First-principles data

According to r²SCAN, Mg2Zn16Ga (R3m) has a CIELAB lightness L* of 92, an a* of -1, a CIE b* of -1 and a CIELAB chroma of 1.
According to r²SCAN+rVV10, Ba3Ag2P4 (No. 12) has a CIELAB lightness L* of 65, an a* of -3, a CIE b* of -2 and a CIELAB chroma of 4.
According to r²SCAN, Hf2Pt2Au (P4/mbm) has a CIELAB lightness L* of 73, an a* of 1, a CIE b* of 3 and a CIELAB chroma of 3.
According to r²SCAN, ordered YIn0.5Ga0.5 (No. 123) has a CIELAB lightness L* of 79, an a* of 1, a CIE b* of -2 and a CIELAB chroma of 2.
According to r²SCAN+rVV10, C18H8N4Se2Te2 (No. 2) has a CIELAB lightness L* of 45, an a* of 14, a CIE b* of 7 and a CIELAB chroma of 16.
According to r²SCAN, Ba2RhCu (No. 38) has a CIELAB lightness L* of 74, an a* of -1, a CIE b* of -2 and a CIELAB chroma of 2.
At the r²SCAN level, BaSrGa2Si2 (No. 194) shows a CIELAB lightness L* of 69, an a* of -6, a CIE b* of -1 and a CIELAB chroma of 6.
At the r²SCAN level, ordered RhSb0.25As0.75 (No. 6) shows a CIELAB lightness L* of 77, an a* of 0.00, a CIE b* of 3 and a CIELAB chroma of 3.
At the r²SCAN level, Hf2Mo3Al4 (No. 69) shows a CIELAB lightness L* of 80, an a* of 1, a CIE b* of -2 and a CIELAB chroma of 2.
According to r²SCAN, Sr6RhPt2 (P-31m) has a CIELAB lightness L* of 72, an a* of 2, a CIE b* of 12 and a CIELAB chroma of 12.
According to r²SCAN, Zr4AgSi4 (No. 12) has a CIELAB lightness L* of 75, an a* of 0.00, a CIE b* of 3 and a CIELAB chroma of 3.
According to r²SCAN, La2RuOsP2O2 (No. 115) has a CIELAB lightness L* of 70, an a* of 5, a CIE b* of 7 and a CIELAB chroma of 8.
According to r²SCAN, Ca2Ir3PtSi4 (No. 115) has a CIELAB lightness L* of 80, an a* of 3, a CIE b* of 11 and a CIELAB chroma of 11.
At the r²SCAN level, CrSi2 (I4/mmm) shows a CIELAB lightness L* of 73, an a* of 1, a CIE b* of -4 and a CIELAB chroma of 4.
At the r²SCAN+rVV10 level, AgBi (No. 11) shows a CIELAB lightness L* of 85, an a* of -1, a CIE b* of 4 and a CIELAB chroma of 4.
According to r²SCAN, Y2Cu5Zn12 (No. 166) has a CIELAB lightness L* of 81, an a* of 7, a CIE b* of 13 and a CIELAB chroma of 15.